Crystal  Space group  expt.  Theory  Calculated bandgap energy [eV]
Sn2Pt2GeTe2  F-43m  -  r2SCAN+rVV10  0.0
Be5Os  F-43m  Be5Os (phase not stated): band gap 0 eV (a metal, no gap)  r²SCAN  0.0